SOGGA gives BaVNiAsP in C222$_{1}$ a net moment of 0.20 μB/atom. r²SCAN+rVV10 predicts that Co$_{4}$Ni$_{3}$(100) surface in Immm (6.1 Å thin film) has a net moment of 1.45 μB/atom. MS1 gives TmAg2In in Fm-3m a net moment of 0.41 μB/atom. r²SCAN+rVV10 gives the (100) surface of MnPtCu2 in I4/mmm (3.7 Å film) a net moment of 1.23 μB/atom. PBEsol+SOC predicts that UNiSb$_{2}$(101) surface in P4/nmm (7.7 Å thin film) has a net moment of 0.39 μB/atom. HISS gives UCuBi$_{2}$(100) surface in P4/nmm (4.5 Å thin film) (remark: not the ground state) a net moment of 0.75 μB/atom. SCAN+rVV10 gives the (001) surface of AmP in Fm-3m (11.3 Å film) a net moment of 3.00 μB/atom. hybrid DFT (HSE06) predicts that a (001)-oriented slab of NiGaO$_{3}$ (film thickness ca. 9 Å, {0001} surface in the underlying hexagonal setting, Al substitution at the outermost Ga positions) has a net moment of 0.20 μB/atom. hybrid DFT (HSE06) predicts that the (10-10) surface of TaCo in P63/mmc (4.3 Å film) has a net moment of 0.69 μB/atom. DFT (r2SCAN) gives Co$_{3}$Ni(001) surface in Pmmn (12.8 Å thin film) a net moment of 1.55 μB/atom. DFT (r2SCAN) gives U2ReAl3 in P63/mmc a net moment of 0.84 μB/atom. DFT (PBEsol) predicts that Ni$_{4}$Cu$_{3}$(100) surface in I4/mmm (6.2 Å thin film) has a net moment of 0.31 μB/atom. DFT (LDA) predicts that TiRuFeAl in F$\bar{4}$3m has a net moment of 0.17 μB/atom. DFT (r2SCAN) gives a (100)-oriented slab of V$_{2}$MoAu (~9 Å thick, indexed on the ordered crystal's axes, outermost Au replaced by Cu) (remark: doubtful) a net moment of 0.36 μB/atom. HISS predicts that MnGe(10$\bar{1}$0) surface in P6/mmm (15.9 Å thin film) has a net moment of 1.83 μB/atom. MGGAC gives MnPdNiGa in I-4m2 a net moment of 1.15 μB/atom.